1. gadolinium-doped Hf0.5Zr0.5O2, antipolar orthorhombic phase (Pbca), 6.25% of cation sites doped, 1.56% of oxygen sites vacant as compensation, coherent with the (001) plane of the polar phase at +2% biaxial strain, in its own most stable orientation, one SQS supercell (Hf15Zr15Gd2O63): HSE06 on r2SCAN+rVV10 geometries (remark: not checked against measurements; 4f levels left out) calculated bandgap (counting any defect levels) 5.1 eV
2. wurtzite GaN (space group #186), Li(Ga)-Zn(Ga) associate, global-minimum configuration found for each charge state: DFT (r2SCAN) (remark: the pair may not be bound; not checked against measurements) lowest diagonal component of the elastic dipole tensor in its principal axes, for charge state -2 and a Fermi level at the valence band edge (positive if it swells the crystal) 1.0 eV, middle principal elastic dipole moment at charge -2, Fermi level at VBM (sign convention: positive expands the crystal) 3.4 eV, largest principal value of the elastic dipole tensor in charge state -2 with the Fermi level at the VBM (positive for lattice expansion) 7.4 eV
3. N on O's site near the interface of amorphous HfO2 on amorphous InGa3Zn2O8, 0.6 Å into the amorphous InGa3Zn2O8 from interface 1, at a site bonded to 1 Ga + 1 Hf + 1 Zn: TASK (remark: one site in one model; includes a wider rearrangement of the stack; not converged with the cell's size; the same calculation in HSE06 missed its lab check) spacing of the (q/q−1) and (q+1/q) charge transition levels, U_eff = ε(q/q−1) − ε(q+1/q), at q = +3 0.37 eV, spacing of the (q/q−1) and (q+1/q) charge transition levels, U_eff = ε(q/q−1) − ε(q+1/q), at q = +2 0.29 eV, spacing of the (q/q−1) and (q+1/q) charge transition levels, U_eff = ε(q/q−1) − ε(q+1/q), at q = +1 0.00 eV, spacing of the (q/q−1) and (q+1/q) charge transition levels, U_eff = ε(q/q−1) − ε(q+1/q), at q = 0 -0.36 eV
4. 2H-WSe2 (space group #194), Cl(Se)-H(i) associate, 2H polytype, at the measured lattice, charge -1, Cs symmetry, local vibrational mode: the highest of 3: hybrid DFT (HSE06) harmonic wavenumber ν̃ 1357 cm-1